Simulation summary

Within EAM (force field), Ta₂Pd in #129 is found to have a modulus of rigidity (Hill average) of 54.24 GPa, a Young's modulus (Voigt–Reuss–Hill average) of 147.5 GPa, a single-crystal elastic constant C11 of 217.2 GPa, a single-crystal elastic constant C12 of 157.7 GPa, a single-crystal elastic constant C13 of 156.2 GPa and a single-crystal elastic constant C33 of 207.6 GPa.
Within r2SCAN, a (010) slab of vanadyl molybdate in #8 (3.7-Å-thick slab) is found to have a γ_surf of 0.1 J m-2.
Within MACE-MPA-0 (machine-learned potential), Gd2S3-type Y2O3 in Pnma is found to have an enthalpy of formation of -3.6 eV per atom. When Y2O3 (Ia-3) is measured, the formation enthalpy is -1905.3 kJ/mol (298 K).
Sodium on the lithium site (Na_Li) in hexalithium uranate in #166 (8.33% Na doping) was studied in r2SCAN, where its theoretical widest band gap in the vicinity of the Fermi level equals 2.427 eV and its theoretical HOMO-LUMO gap equals 2.427 eV.
Nickel on the aluminum site (Ni_Al) (3-fold site) in RhAl₃ in #194 (1 in every 24 substituted) was studied in PBEsol, where its average DOS within approximately ±0.4 eV of the Fermi level equals 0.224 states/eV per atom.
A (100) slab of Hg₃SSe₂ in #36 (19.2-Å-thick slab) was studied in rev-vdW-DF2 (remark: doubtful: the gap is so narrow that the bands may be crossed or inverted), where its theoretical Eg^dir equals 0.109 eV.
Within r²SCAN+rVV10, Pb₂Sn₂Se₂STe in #38 is found to have an enthalpy of formation of -0.5 eV per atom.
Within r2SCAN, a neutral vacant phosphorus site (Va_P) in Rb₂NaP in #194 (32-atom supercell) is found to have an average displacement of first-nearest-neighbor atoms away from the defect site of 0.251 Å and a greatest distance moved by any host atom of 0.251 Å.
Within HSE06, CsKAl₂Te₄ in #5 is found to have a volume per atom of 41 Å³/atom.
A neutral vacant scandium site (Va_Sc) (12-fold site) in Sc₄ZrCu in #123 (24-atom supercell, referenced to the pure elements) was studied in PBEsol, where its E_f equals 2.1 eV.
Boron on the carbon site (B_C) in Ti₆CSb₂ in #189 (1 in every 6 substituted) was studied in HSE06, where its ΔE_sub equals -1.0 eV.
La₂In in #62 was studied in PBEsol, where its enthalpy of formation equals -0.4 eV per atom.
Within AM05, Be₄Sn₄P₄Bi₃Sb in #1 is found to have an average DOS within approximately ±0.4 eV of the Fermi level of 0.063 states/eV per atom.
Within PBEsol, a (110)-oriented film of Fe₂Ge (around 11 angstroms thick, outermost iron swapped out for ruthenium) is found to have a total magnetic moment per atom of 0.8 μB/atom.
CaNiSi₂ in #194 was studied in r²SCAN+rVV10, where its volume per atom equals 17 Å³/atom.
Ti₃CN₂ in #129 was studied in PBEsol+DMFT, where its theoretical VBM–CBM gap equals 0.0 eV.
A (112̄0) slab of GaAlPAs in #156 (3.9-Å-thick slab) was studied in HSE06, where its γ_surf equals 0.6 J m-2.
A neutral Ga vacancy (9-fold site) in CaCoGa6 in P4/mmm (32-atom cell) was studied in r2SCAN, where its average DOS within approximately ±0.4 eV of the Fermi level equals 0.443 states/eV per atom.
Within LDA, a neutral tellurium self-interstitial (Teᵢ) in scandium(III) telluride in #12 (30-site supercell, μ_Te at the Te-rich limit) (remark: doubtful: it includes the strain energy of another functional's geometry) is found to have an E_f of 1.1 eV.
Within r²SCAN+rVV10, a neutral vacant rubidium site (Va_Rb) (16-fold site) in Rb₂NiAs₂ in #63 (30-atom supercell, referenced to the pure elements) (remark: doubtful: it includes the strain energy of another functional's geometry) is found to have an E_f of 1.3 eV.
Within PBEsol, In₂AlAs₂Sb in #12 is found to have a lattice parameter a of 6.780 Å, a lattice parameter b of 3.915 Å, a c-axis length of 10.22 Å, a density of 6.465 g/cm^3, an average distance from each atom to its closest neighbor of 2.772 Å and an average distance from Al to its 6 nearest neighbors of 2.657 Å.
Within PBEsol, a (100) slab of PbTi₂O₅ in #59 (9.3-Å-thick slab) is found to have a theoretical VBM–CBM gap of 2.5 eV.
Within r2SCAN, a (001) slab of B20 nickel monosilicide in #198 (4.5-Å-thick slab) is found to have a γ_surf of 1.0 J m-2.
Within LDA, a neutral Ga vacancy in HgGaAlS3Se in P1 (35-atom cell) is found to have a net magnetic moment of the simulation cell (spin only) of 1 μ_B and a maximum atom-resolved spin moment of 0.532 μ_B.